* Pb8SSe3Te4 (space group #166), neutral missing lead atom (v_Pb) (next to 3 Se and 3 Te), 32-atom supercell, elemental reference states: PET-OMAD-S (machine-learned potential) E_form 1.52 eV
* Cs2NaVF6 (space group #166), neutral missing vanadium atom (Va_V) (site 2 of 2), 40-atom supercell, elemental reference states: PBEsol E_form 8.28 eV
* Ti6AlAs2 (space group P31m), neutral Ti vacancy (11-fold site), 27-atom cell, from the pure elements: PBEsol (remark: doubtful: a label or description may not fit the structure that was computed) E_form 0.76 eV
* MgZnS2 (space group #122), neutral missing sulfur atom (v_S), 32-atom supercell, elemental reference states: r²SCAN E_form 4.39 eV
* In3GaPSb3 (space group P1), neutral Ga-on-Sb antisite (next to 4 In), 32-atom cell, from the pure elements: HSE06 (remark: doubtful: it includes the strain energy of another functional's geometry) E_form 1.94 eV
* Ga5Al2Sb7 (space group #1), neutral antimony on the gallium site (Sb_Ga) (site 2 of 3), 28-atom supercell, elemental reference states: r²SCAN (remark: doubtful: it includes the strain energy of another functional's geometry) E_form 2.13 eV
* β-potassium silyl, neutral native hydrogen interstitial (H_i), 40-atom supercell, elemental reference states: r²SCAN+D4 (remark: doubtful: it includes the strain energy of another functional's geometry) E_form 0.82 eV
* Sr8BiSb5 (space group #82), neutral missing antimony atom (v_Sb) (site 2 of 2), 28-atom supercell, elemental reference states: HSE06 (remark: doubtful: it includes the strain energy of another functional's geometry) E_form 0.12 eV
* TaPt6Ga (space group #123), neutral missing tantalum atom (v_Ta), 32-atom supercell, elemental reference states: HSE06 (remark: doubtful: it includes the strain energy of another functional's geometry) E_form 3.89 eV
* Y2Au4Zn5 (space group #69), neutral missing zinc atom (v_Zn) (site 1 of 3), 33-atom supercell, elemental reference states: HSE06 (remark: doubtful: it includes the strain energy of another functional's geometry) E_form 1.10 eV
* GeCr2VSe6 (space group #146), neutral missing vanadium atom (Va_V), 40-atom supercell, elemental reference states: MACE-MPA-0 (machine-learned potential) E_form 2.10 eV
* Cd8S2Se5Te (space group Cm), neutral Se vacancy (site 5 of 5), 32-atom cell, from the pure elements: LDA (remark: doubtful: it includes the strain energy of another functional's geometry) E_form 3.14 eV